According to HISS, Pd substituting for Zr (PdZr) in monoclinic zirconium oxide (P2_1/c, no. 14) (total magnetization (μB): 0 for q = -2, 1 for q = -3) has a configuration-coordinate difference ΔQ between the q = -2 and q = -3 equilibrium geometries of 2.25 amu^½ Å and a largest atomic displacement between the -2 and -3 charge states of 0.21 Å.

According to HSE06-D3(BJ)//r2SCAN+rVV10, the etch step Cl(g) → Cl (on its neighbour Si), with none of the surface's bonds parted (the first reaction of Cl• near the Si-Si back bond of (*GeCl)(*Si)2SiCl) on Si0.5Ge0.5(100) 2×1 with a single Cl bonded to each dimer atom (near the site: one Si atom starts bonded to Si at 2.35, Ge at 2.38, Ge at 2.40, Ge at 2.40 Å, 1.22 nm² cell) (remark: not checked against measurements; one random arrangement of the alloy; without the halogen atom's spin-orbit coupling) has an E_ads before reaction (negative = bound) of -0.24 eV.

At the harmonic transition-state theory on r2SCAN+rVV10//rev-vdW-DF2 level, the reaction Ru(PhEt)(chd)* → Ru(chd)* + PhEt* on Ru(0001) precovered with 3.8 NH per nm² (1.59 nm² cell, PhEt: ethylbenzene, chd: 1,3-cyclohexadiene) (remark: the same calculation in rev-vdW-DF2 missed its lab check on clean surfaces' barriers; may be too fast, as any rise to the separated fragments isn't counted) shows a log10 k_fwd (s⁻¹) at 200 °C of 0.7, a log10 k_fwd (s⁻¹) at 300 °C of 2.8 and a log10 k_fwd (s⁻¹) at 400 °C of 4.3.

According to DFT (r2SCAN), Br diffusion along the coincidence-site-lattice interface between Rh(111) and Al-terminated α-Al2O3(0001) (3:1 surface unit cells, twist angle 30°, in-plane strain in Al2O3 of -2.2% and -2.2%) (remark: this method missed its lab check; an idealized interface; the cell's two interfaces act on each other across the thin layer) has a vacancy-mediated migration barrier of substitutional Br on Rh sites along [-101], as an Br–vacancy pair of 2.11 eV and a vacancy-mediated migration barrier of substitutional Br on Rh sites along [1-21], as an Br–vacancy pair of 2.11 eV.

At the optB88-vdW//rev-vdW-DF2 level, the dissociation of adsorbed CH3CH2OH into CH3CH2O* and H* on Rh(111) bearing 1.3 hexafluoroacetylacetonate per nm² (1.57 nm² cell, hfac: hexafluoroacetylacetonate) (remark: not checked against measurements) shows an energy change of the surface reaction, each species adsorbed on its own of 0.06 eV.

According to r2SCAN+rVV10, a 5-atom Bi cluster on bare GaAs(110) (lowest form found, unreacted with the surface) (remark: this method missed its lab check) has a binding energy per atom relative to isolated adatoms (positive = bound) of 0.72 eV, an E_detach (one atom to an isolated adatom) of 0.41 eV, a per-atom atomisation energy of the adsorbed cluster into gas-phase atoms, leaving the clean slab of 2.50 eV and an energy required to break up into separate 3- and 2-atom clusters on the surface of 1.43 eV.

According to r2SCAN ΔSCF on r2SCAN+rVV10 geometries, an O atom (bonded to H and C, and to Cu of the surface; donating an H bond to O) of intact adsorbed acetylacetone (enol) on bare Cu(100) (coverage 0.99 per nm²) (remark: its lab check passed, but had no case like this) has an O 1s BE (vs. E_F, one-point calibration to experiment) of 532.14 eV.

According to RPBE ΔSCF on r2SCAN+rVV10 geometries, an I atom (bonded to 2 Ni of the surface) of reacted TiI4 (split into I2Ti (on Ni and Si), I (on Si) and I (on Ni)) on clean (010) face of orthorhombic NiSi (Pnma, shortest axis b) (at a coverage of 0.89/nm²) (remark: its lab check passed, but had no case like this; the thin slab distorts; the surface is metastable, as it has a lower form; other products may be lower) has an I 3d5/2 BE (vs. E_F, one-point calibration to experiment) of 619.00 eV.

According to DD-r2SCAN, W on Si's site in 3C-SiC (F-43m) (net spin 0 μB at charge +2 and 1 μB at charge +1) (remark: such barriers missed their lab check, and real ones can be far lower) has an electron capture barrier from Marcus theory (initial charge state +2) of 0.85 eV, a classical hole capture barrier at charge +1 from the configuration coordinate diagram of 0.58 eV and a Marcus barrier for valence-band hole capture by the +1 charge state of 0.57 eV.

At the r2SCAN+rVV10//rev-vdW-DF2 level, CCHCHCHC adsorbed on Al/Ir-terminated IrAl(110) precovered with 15.6 Al per nm² (1.02 nm² cell) (remark: the same calculation in rev-vdW-DF2 missed its lab check on clean surfaces) shows a formation energy with CH4(g) and H2(g) as reference states of 6.49 eV and an adsorption energy penalty vs. the clean surface (positive = weaker binding) of 0.19 eV.

According to optB86b-vdW on r2SCAN geometries, vacancy-mediated Co diffusion in AlMo3 (Pm-3n, no. 223) (on the Mo sublattice, in a pair with one Mo vacancy) (remark: not checked against measurements) has a vacancy–solute binding energy, positive for attraction of 0.42 eV.

According to PBEsol on rescaled r2SCAN geometries, an unsupported Ø 0.59 nm nanowire with [2-1-10] axial orientation, made of tantalum disilicide (P6_222, no. 180) (9 atoms per unit cell, composition Ta3Si6) (remark: this method missed its lab check on elements' work functions; partly reconstructed from the ideal cut) has a work function Φ of 4.40 eV.

At the DFT (r2SCAN) level, an O atom (bonded to 1 In and 2 Ga; 3.17 Å from the defect) at interstitial H (charge +1; as a hydroxyl; nearest metals Ga at 2.3 Å, Ga at 2.5 Å, In at 2.8 Å, Ga at 2.8 Å and In at 3.3 Å) in amorphous In-Ga oxide (In:Ga = 1:5) (remark: not checked against measurements; a learned potential made the glass; includes a lasting rearrangement of the glass; without the cell's charged background, about 0.2 eV higher per unit of positive charge; with the core hole its sign may differ) shows an initial-state oxygen 1s core-electron binding energy minus its mean value in the film without defects of 0.01 eV and an initial-state ΔBE(O 1s) vs. the same atom without the defect of 0.02 eV.

According to binary-encounter-Bethe (BEB) theory on Hartree-Fock orbitals with an ωB97M-V threshold, gaseous MgCl(OH) (name: chloro(hydroxo)magnesium) (remark: not checked against measurements) has a total electron-impact ionization cross section at 12 eV of 0.121 Å².

At the B3LYP-D4/C-PCM level, the intermediate state in Ti-O bond cleavage by NH3(aq) in TiO2 modeled as the cluster Ti(OH)3-OTi(OH)3 (3 further explicit waters, etchant at 1 mol/L, a path on which the metal first binds the new group; at this point: with the bond whole and a new group other than water on the metal) shows a d(Ti–O) for the bond to the leaving group of 1.950 Å, an interatomic distance between Ti and N in the new bond of 2.222 Å and an angle of the new bond relative to the bond to the leaving group of 155 °.

According to rev-vdW-DF2 on r2SCAN+rVV10 geometries, the reaction Zn-O + H2 → Zn-H + H-O of one molecule with one Zn-O bond in ZnSnO3 in non-crystalline form (attack at the Zn of one ZnO4 unit, on a typical 1.99 Å bond whose leaving O is shared by 4 Zn at 90°, 109° and 113° to it) (remark: the same calculation in r2SCAN+rVV10 missed its lab check on reaction energies; a learned potential made the glass; other bonds change too; the search is unsure in glasses with a metal; reducing the cations instead may be far more favourable) has a net reaction energy E_rxn (reference: molecule in vacuum and empty glass matrix, negative values favorable) of 0.89 eV.

According to HSE06 on r2SCAN geometries, a knocked-on arsenic atom in aluminium arsenide (F-43m, no. 216) (PKA coordinated by 4 Al, 144-atom supercell, 0 K, recoil about 3° off [110] and 33° from the direction to a bonded neighbor, impact parameter 0.2 Å with the As atom 4.0 Å ahead, single trajectory, PKA energy 32.6 eV) (remark: not checked against measurements) has a trajectory maximum of E_pot − E_pot(perfect crystal) of 24.84 eV.

According to DFT (r2SCAN), N substituting for S paired with Re substituting for Mo (NS–ReMo) in 2H-molybdenum(IV) sulfide (P6_3/mmc, no. 194) (2H polytype, at the measured lattice, charge 0, Cs symmetry, local vibrational mode: the highest of 4) has a proportion of the vibrational mode's kinetic energy localised on the nitrogen of the defect of 0.89 and a vibration angle of the defect's N atom with respect to the c-axis of 18 °.

According to DD-PBE0 on HSE06 geometries, Mg substituting for Ga paired with Mg substituting for Ga (MgGa–MgGa) in gallium(III) nitride (charge -1, spin 1/2, about Cs symmetry, nucleus: N with 2 Ga at 1.93 Å and 2 Mg at 2.10 to 2.14 Å, with the most spin) has an a_iso(¹⁴N) of 16.7 MHz, a ¹⁴N anisotropic hyperfine constant b (A∥ = a + 2b) of 30.9 MHz, a ¹⁴N nuclear quadrupole coupling constant of 4.23 MHz and a net unpaired spin inside the atomic Voronoi polyhedron of 0.659 electrons.

According to ωB97M-V//r2SCAN+rVV10, the reaction Li* + F* + 2 CH3CN(g) → Li vacancy + LiF(CH3CN)2(g) at a top Li atom (originally bonded to 5 F) on LiF(100) (1.18 nm² cell) (remark: not checked against measurements) has an overall reaction energy per atom removed of 2.61 eV.

According to RPBE//rev-vdW-DF2, CH3CH(CH3)OH adsorbed on Mo(110) precovered with 2.3 acac per nm² (1.75 nm² cell, acac: acetylacetonate) (remark: the same calculation in rev-vdW-DF2 missed its lab check on clean surfaces; the layer has a lower arrangement that the search missed) has an adsorption energy (negative values indicate binding) of 0.83 eV.

According to r2SCAN ΔSCF on r2SCAN+rVV10 geometries, an N atom (bonded to 2 H and C, and to Si of the surface; donating an H bond to O) of intact adsorbed (3-aminopropyl)triethoxysilane on amorphous SiO2 after drying, with 1.4 free OH/nm² and exposed, strained Si centers (at a coverage of 0.69/nm²) (remark: its lab check passed, but had no case like this; one small patch, and a learned potential made the glass; the surface is metastable, as it has a lower form) has an E_B(N 1s) (adsorbate-free surface E_vac = 0, calibrated to one experimental line) of 406.95 eV.

At the r2SCAN+rVV10 level, the reaction Mg(tfac)* + F* → Mg vacancy + MgF(tfac)(g) (tfac = trifluoroacetylacetonate) at a top Mg atom (originally bonded to 5 F) on MgF2(110) slab (1.58 nm² surface cell) (remark: not checked against measurements) shows an energy required for desorption of the etch product of 5.90 eV.

According to LAK ΔSCF on r2SCAN geometries, an O atom (neighbours Ga at 1.81 Å (which has 4 O), Ga at 1.85 Å (4 O), In at 2.15 Å (6 O); 3.62 Å from the defect) at an O vacancy with one H 2.7 Å away (charge -1; as H on metal; the missing O was bonded to 1 In and 2 Ga; the metals nearest to the vacant site are Ga at 0.8 Å, In at 2.3 Å, Ga at 2.8 Å, Ga at 3.2 Å and Ga at 3.5 Å) in amorphous In-Ga oxide (In:Ga = 1:2) (remark: not checked against measurements; a learned potential made the glass; metals trap two of the electrons, and in HSE06 such forms are almost never as stable as charge +1; without the cell's charged background, about 0.2 eV higher per unit of positive charge) has an O 1s core-level shift (CLS) from the mean O binding energy in the pristine film of -0.31 eV.